r2SCAN+rVV10 predicts that In3(BF4)F2 (space group Cmcm) has a mh* along c of 0.45 mₑ, an a-axis hole effective mass of 1.7 mₑ and a hole effective mass along the b axis of 4.5 mₑ.

r2SCAN+U gives Na3Ca2MoO6 (space group C2/m) a hole effective mass along the b axis of 31 mₑ and a hole effective mass at 13° from [101] of 42 mₑ.